First-principles data

- diffusion of lanthanum in bulk rhodium: r²SCAN (remark: this method missed its lab check) substitutional La energy relative to the most stable La site there 0.00 eV, ΔE(La_Rh–V_Rh) vs. the lowest-energy La configuration there 0.64 eV